The (10-10) face of TiNiSi (space group P-62m) (20.9 Å thick film) was studied in PBEsol, where its density of electronic states g(E) within roughly 0.2 eV on either side of the Fermi level equals 0.741 states/eV per atom.